Simulation summary

cristobalite-type boron phosphate (I-4); DFT-PBEsol; electron effective mass 0.58 m_e
Sc2AlBN4 (Cm); rev-vdW-DF2 (remark: doubtful); electron effective mass 1.02 m_e
LiLu4AlSe8 (F-43m), +1.2% biaxial strain in the (110) plane; DFT-PBE; electron effective mass 0.26 m_e
MgZnAsF (P3m1); r2SCAN+SOC; electron effective mass 0.24 m_e
LaYAl2O6 (R32), +2.4% uniaxial strain along [0001], other dimensions held; vdW-DF-cx; electron effective mass 1.30 m_e
beta-tin monosulfide, uniaxial strain ∥ [001]: +2.4%; DFT (LDA); electron effective mass 0.20 m_e [lab value: unstrained SnS (orthorhombic, Pnma): electron mass = 0.45 m_e (density-of-states)]
cadmium selenide (P63mc), at the lattice parameters of CdS; DFT-PBEsol; electron effective mass 0.07 m_e [lab value: unstrained CdSe (wurtzite, P63mc): electron mass = 0.13 m_e (300 K)]
CsNaCl2 (Cmcm); DFT-r2SCAN; electron effective mass 0.43 m_e
Sr2ZrTiO6 (P4/mmm); DFT-PBEsol (remark: doubtful); electron effective mass 0.66 m_e
Sc2InGaO6 (R3), (0001) plane strained biaxially by +1%; r2SCAN+rVV10; electron effective mass 0.43 m_e
BaCaSn2O6 (P4/mmm); DFT-r2SCAN; electron effective mass 0.25 m_e
ScAl2N3 (P63mc); AM05; electron effective mass 0.86 m_e
LaYO3 (P3m1), +0.75% uniaxial strain along [0001]; DFT-PBE; electron effective mass 1.02 m_e
MgCd2Zn2O5 (C2/m), -2.25% uniaxial strain along [100], other dimensions held; DFT-PBE; electron effective mass 0.16 m_e
PZT 50/50 (P4mm), (001) plane strained biaxially by +1.2%; DFT-r2SCAN (remark: doubtful); electron effective mass 0.93 m_e
Ga4NP3 (P-4m2); DFT-PBE; electron effective mass 0.08 m_e
HfTi3O8 (C222), uniaxial strain ∥ [100]: +1.5%; DFT-PBEsol; electron effective mass 0.65 m_e
Pb2ZrHfO6 (R3m), +1.6% uniaxial strain along [0001], other dimensions held; WC; electron effective mass 0.36 m_e
monoclinic zirconium molybdate (C2/c), (010) plane strained biaxially by +1.5%; DFT-PBE; electron effective mass 1.56 m_e
ScBi2FeO6 (R3), +1% biaxial strain in the (0001) plane; DFT-PBE; electron effective mass 3.54 m_e
YScGaN3 (I4mm); revPBE; electron effective mass 0.16 m_e
orthorhombic La2TiO5, (001) plane strained biaxially by +2%; DFT-PBEsol; electron effective mass 2.21 m_e
Ge4SSe3 (Pm), +2.4% biaxial strain in the (001) plane; rSCAN; electron effective mass 0.27 m_e
SrHfN2 (P4/nmm), pressurized to 20 GPa; DFT-PBEsol (remark: doubtful); electron effective mass 0.25 m_e